Formula	Space group	System	Theory	Remark	Result
WMo2Se4Te2	-	S substituting for Se (site 2 of 4) in a sheet, 1 in 12	optB86b-vdW	doubtful	E_vac − E_VBM 5.57 eV
D019 WIr3	P63/mmc	Fe substituting for W, 1 in 6	DFT (LDA)	doubtful: it includes the strain energy of another functional's geometry	energy of substitution 1.16 eV
Sn3GeCSi7	Cm, #8	-	PET-OMat-S (machine-learned potential)	-	V/N 21.5 Å3/atom
UPS	P4/nmm	(100) surface, 3.7 Å film	LDA+SOC	-	near-Fermi-level density of states (DOS, window half-width ≈ 0.2 eV) 1.912 states/eV per atom; maximum local spin moment 1.965 μ_B; largest magnitude of the atomic orbital moment μL 2.379 μ_B
Sr2Pd(100) surface	I4/mcm, #140	14.9 Å film	hybrid DFT (HSE06)	doubtful	near-Fermi-level density of states (DOS, window half-width ≈ 0.2 eV) 0.359 states/eV per atom
HfTiMoNi	F-43m	-	DFT (r2SCAN)	-	theoretical VBM–CBM gap 0.00 eV
SrMgCu2	P63/mmc, #194	neutral Cu self-interstitial, 32-atom cell	DFT (r2SCAN)	doubtful: the result may have an error that comes from the set-up or the analysis	maximum change in position of a host atom 2.276 Å
ordered Rb0.5Li0.5Br	Immm, #71	-	PBEsol+D3	-	average electron effective mass 0.36 m_0